* C17H23 (space group P-3): r2SCAN+rVV10 calculated band gap Eg 2.37 eV
* ScS2 (space group Immm): HSE calculated band gap Eg 1.49 eV
* Ti2WO7 (space group C2/m): r²SCAN calculated band gap Eg 1.08 eV
* Zr8O15 (space group Pmm2): DD-r2SCANH with spin-orbit coupling calculated band gap Eg 1.59 eV
* Ag16Al15SbSe24S8 (space group P1): r2SCANh calculated band gap Eg 1.99 eV
* MgMo3S4 (space group P1): r2SCAN+rVV10 calculated band gap Eg 1.39 eV
* MgScO(BO3) (space group Pmc21): r²SCAN calculated band gap Eg 3.95 eV
* InAs (space group P42/mnm): HSE calculated band gap Eg 0.55 eV [observed: InAs (phase not stated): band gap 0.36 eV (typical value)]